[r2SCAN-D4/SMD//B3LYP-D4] rupture of the Si–N linkage upon HF2⁻ attack on Si(NH2)(OH)2–N(SiH3)2 (a molecular model of silicon nitride) in aqueous media, 1 M etchant, 3 more waters treated explicitly, associative channel (remark: this method missed its lab check): Gibbs energy of the reactant complex relative to the separated reactants (25 °C) = -6.3 kJ/mol, Gibbs energy of the first transition state relative to the separated reactants (Si-F forms, 25 °C) = 29.8 kJ/mol, Gibbs energy of the first intermediate relative to the separated reactants (adduct, 25 °C) = -18.7 kJ/mol, Gibbs energy of the second transition state relative to the separated reactants (Si-F forms, 25 °C) = 9.0 kJ/mol, Gibbs energy of the second intermediate relative to the separated reactants (adduct, 25 °C) = -28.2 kJ/mol, Gibbs energy of the third intermediate relative to the separated reactants (adduct, 25 °C) = 24.2 kJ/mol
[r²SCAN] SiGe (F-43m) with Al on 1.56% of the Ge sites (3.7×10²⁰ cm⁻³), ordered alloy, periodic array of neutral dopants, at the undoped r2SCAN lattice, no spin-orbit coupling (remark: not checked against measurements): number of free holes per dopant = 1